First-principles data

A vacancy–Mg defect pair (VO–MgZr) in monoclinic zirconia (P2_1/c, #14) (charge +1, spin 1/2, on the O site with 3 Zr at a mean 2.09 Å, about C1 symmetry, nucleus: Zr with 7 O at 2.03 to 2.27 Å, 2.21 Å from the atom with the most spin) was studied in PBEsol on HSE06 geometries (remark: this charge is never the stable one; the isotropic part is numerically unsure by about 3 MHz; the isotropic part lacks core polarization), where its a_iso(⁹¹Zr) equals 6.92 MHz. Within PBEsol on HSE06 geometries, Mn on Hf's site in HfZrO4 (Pc) (polar orthorhombic phase, Hf and Zr in alternate (001) planes, charge -1, spin 2, about C1 symmetry, nucleus: Zr with 7 O at 2.04 to 2.25 Å, 3.37 Å from the atom with the most spin) (remark: hardly checked against measurements for such a metal; the isotropic part is numerically unsure by about 3 MHz; the isotropic part lacks core polarization) is found to have an a_iso(⁹¹Zr) of -2.22 MHz.